orthorhombic La3AlO6(130) surface (Cmc2_1, No. 36), terminated by O over La, from the bulk band edges | DFT (r2SCAN) | ionization potential 4.88 eV